Relaxed structures from a DFT study of perovskite BaZrO3 with 1 Ce for Zr in 8 formula units; stress-free

They can include metastable forms, forms that only their symmetry keeps from distorting, and reference structures, such as a clean host or a free molecule. Many lattices were held, and may come from another functional. Learned potentials proposed many of the starting structures, and made any amorphous part.

A crystal, started in the perovskite structure (Ba8CeZr7O24), loosely relaxed in PBEsol with the lattice free:
{"group": "P-1", "cell": {"a": 8.38, "b": 8.416, "c": 8.417, "alpha": 89.77, "beta": 89.95, "gamma": 89.98}, "sites": [["Ba", "2i", 0.2467, 0.7518, 0.7471], ["Ba", "2i", 0.247, 0.7566, 0.2564], ["Ba", "2i", 0.2472, 0.2472, 0.2515], ["Ba", "2i", 0.2477, 0.2462, 0.7457], ["Ce", "1e", 0.5, 0.5, 0], ["O", "2i", 0.0114, 0.9994, 0.2504], ["O", "2i", 0.012, 0.7504, 0.5001], ["O", "2i", 0.0303, 0.5007, 0.7492], ["O", "2i", 0.0308, 0.2492, 0.0014], ["O", "2i", 0.2409, 0.5343, 0.0337], ["O", "2i", 0.249, 0.9682, 0.9891], ["O", "2i", 0.2491, 0.4883, 0.4688], ["O", "2i", 0.2493, 0.0116, 0.511], ["O", "2i", 0.4615, 0.2414, 0.998], ["O", "2i", 0.4621, 0.5025, 0.7415], ["O", "2i", 0.4876, 0.7507, 0.4976], ["O", "2i", 0.488, 0.0017, 0.2506], ["Zr", "1a", 0, 0, 0], ["Zr", "1b", 0, 0, 0.5], ["Zr", "1c", 0, 0.5, 0], ["Zr", "1d", 0.5, 0, 0], ["Zr", "1f", 0.5, 0, 0.5], ["Zr", "1g", 0, 0.5, 0.5], ["Zr", "1h", 0.5, 0.5, 0.5]]}

A crystal, started in the perovskite structure (Ba8CeZr7O24), relaxed in PBEsol with the lattice free:
{"group": "R-3", "cell": {"a": 11.904, "c": 14.513}, "sites": [["Ba", "6c", 0, 0, 0.2492], ["Ba", "18f", 0.0066, 0.5039, 0.7499], ["Ce", "3b", 0, 0, 0.5], ["O", "18f", 0.0057, 0.2699, 0.2434], ["O", "18f", 0.0059, 0.2353, 0.7449], ["O", "18f", 0.0565, 0.1721, 0.4134], ["O", "18f", 0.0749, 0.9083, 0.917], ["Zr", "3a", 0, 0, 0], ["Zr", "9d", 0, 0.5, 0.5], ["Zr", "9e", 0, 0.5, 0]]}

A crystal, started in the perovskite structure (Ba8CeZr7O24), relaxed in r2SCAN+rVV10 with the lattice free:
{"group": "R-3", "cell": {"a": 11.946, "c": 14.581}, "sites": [["Ba", "6c", 0, 0, 0.2489], ["Ba", "18f", 0.0056, 0.5031, 0.7497], ["Ce", "3b", 0, 0, 0.5], ["O", "18f", 0.0047, 0.2665, 0.2443], ["O", "18f", 0.0053, 0.2381, 0.7455], ["O", "18f", 0.0609, 0.1724, 0.4135], ["O", "18f", 0.0766, 0.9102, 0.917], ["Zr", "3a", 0, 0, 0], ["Zr", "9d", 0, 0.5, 0.5], ["Zr", "9e", 0, 0.5, 0]]}

A crystal, started in the perovskite structure (Ba8CeZr7O24), relaxed in LDA with the lattice free:
{"group": "R-3", "cell": {"a": 11.818, "c": 14.386}, "sites": [["Ba", "6c", 0, 0, 0.2494], ["Ba", "18f", 0.007, 0.5044, 0.75], ["Ce", "3b", 0, 0, 0.5], ["O", "18f", 0.0061, 0.2343, 0.7445], ["O", "18f", 0.0062, 0.2711, 0.243], ["O", "18f", 0.0546, 0.1722, 0.4134], ["O", "18f", 0.0744, 0.9078, 0.917], ["Zr", "3a", 0, 0, 0], ["Zr", "9d", 0, 0.5, 0.5], ["Zr", "9e", 0, 0.5, 0]]}
